We ran r²SCAN and r²SCAN+rVV10 on C10H20CaN2O8S2 (#2) and found that its frequency of the highest polar LO mode is 3428 cm-1. We ran DFT-r2SCAN on Ag3BiCd2O6 (#12) (at 300 kelvin) and found that its κL is 5.2 W m⁻¹ K⁻¹, its lattice thermal conductivity without isotope scattering is 5.2 W m⁻¹ K⁻¹, its lattice contribution to the thermal conductivity with 100 nm grains is 3.0 W m⁻¹ K⁻¹, its lattice contribution to the thermal diffusivity is 2.3 mm²/s, its CV is 2.23 MJ/(m³ K) and its heat-capacity-weighted anharmonic phonon linewidth as a percentage of frequency is 3.0.